DFT results

r²SCAN0 predicts that Na3VO4 [I-42m] has a calculated Eg of 6.6 eV.

DFT (r2SCAN) predicts that LiBiHf2O6 [P4/mmm] has a calculated lowest direct bandgap of 2.990 eV.

DFT (PBE) gives GeSi3O8 [P3] (+1% biaxial strain in the (10-10) plane) a calculated lowest direct bandgap of 4.382 eV.

optB86b-vdW predicts that ordered In0.25Ga0.75Se0.5S0.5 [P3m1] (at 4 GPa) has a harmonic average of the effective mass of holes over crystal directions of 0.265 m0.

TASK predicts that AlSi2NbO8 [I-4m2] has a harmonic average of the effective mass of holes over crystal directions of 2.051 m0.

DFT (PBE) predicts that YIn2N3 [P-3m1] (on the lattice of YSc2N3) has a G_Hill of 111.2 GPa, a Hill-averaged Young's modulus of 286.1 GPa, a C11 of 395.7 GPa, a C12 of 152.3 GPa and a C13 of 134.3 GPa.

DFT (PBEsol) gives BaAl2SnO6 [P4/mmm] (at 16 GPa) an average volume per atom of 10 A^3/atom.

optB88-vdW gives HfSSe [P3m1] (+4.5% shear strain between [0001] and [1-100]) a calculated lowest direct bandgap of 1.546 eV.

PET-OMat-S (machine-learned potential) predicts that W2Mo [Fmmm] (-3% uniaxial strain along [100]) has a strain energy of 17.95 meV per atom and a uniaxial normal stress (compression negative) of -11.95 GPa.

DFT-LDA gives Mg2PtLi [P6_3/mmc] a calculated Eg of 0.0 eV.

r²SCAN+D3(BJ) gives AuBiCl4 [Cmmm] (at 6 GPa) an average volume per atom of 25 A^3/atom.

PBE+D3(BJ) predicts that TaWS4 [Cm] (+1.2% uniaxial strain along [100]) has a maximum distance from W to its first-shell neighbors of 2.428 Å and a mean ε_trans of -0.076 %.

DFT (r2SCAN) predicts that ordered CuGa0.5Al0.5O2 [C2/m] has a calculated lowest direct bandgap of 1.902 eV.

PBE0@PBE predicts that GeSi2O6 [C222] (on the lattice of SnSi2O6) has a calculated lowest direct bandgap of 6.225 eV.

PW91 gives Si4C3Ge [P63mc] (-4.5% uniaxial strain along [0001]) a calculated Eg of 0.0 eV.

DFT (PBE) gives Li5HfP3 [C2/c] a cell parameter a of 13.31 Å, a unit-cell edge length b of 6.021 Å, a unit-cell edge length c of 8.438 Å, a ρ of 3.174 g/cm3, an average nearest-neighbour interatomic distance of 2.535 Å and a cell angle beta (conventional cell) of 108.6 deg.